Computed values

Y2Al5InN8 [R-3m] was studied in PBEsol (remark: doubtful: the cell and its end members may not have kept one structure), where its mixing energy relative to YIn3N4 and YAl3N4 in the R-3m structure equals 34.86 meV per atom.